Q: What does transition-state theory on r2SCAN+rVV10 (no better than guessing on published processes) give for the initial uptake of tricarbonyl(trimethylenemethane)ruthenium after the inhibitor trimethylamine (100 Pa; a layer with a one-molecule gap in each cell wherever it stays) on pristine Ru(0001) against a methylated amorphous SiO2 model of SiOCH bearing 2.8 Si-CH3 and 1.4 OH groups per nm² (under 10 Pa of precursor) (remark: this method missed its lab check on sticking probabilities; first steps on ideal surfaces, not a film's selectivity; one patch of a glass that a learned potential made; the slab may have a lower form; this approach missed its lab check on selectivity; uptake on Ru(0001) is rough; uptake on SiOCH may be too low)?
A: The log10[uptake rate on Ru(0001) / uptake rate on SiOCH] at 150 °C is 10.6.